DFT results

| Crystal | Symmetry | Theory | Calculated bandgap [eV] |
|---|---|---|---|
| RuMgO₄ | P2/c, monoclinic | DFT-HSE06 | 1.40 |